Calculated properties

compound  symmetry  system  theory  remark  result
monoclinic zirconia  P21/c, monoclinic  N-for-O substitution, on the O site with 3 Zr neighbours at a mean 2.09 Å, net spin 1 μB at charge +2 and 0 μB at charge +1, in a metastable form at charge +2  r2SCAN  one charge is never the lowest (negative U); this method missed its lab check  (+1/+2) charge transition level above the VBM 0.97 eV; (+1/+2) charge transition level below the CBM 3.18 eV
galena (lead sulfide)  Fm-3m, cubic  Sc-for-Pb substitution  HSE06 + a hydrogenic model with r2SCAN's band mass  spin-orbit coupling matters here, and is left out; less sure for a partly filled d or f shell; this method missed its lab check  (0/+1) charge transition level above the VBM 0.80 eV; (0/+1) charge transition level below the CBM 0.00 eV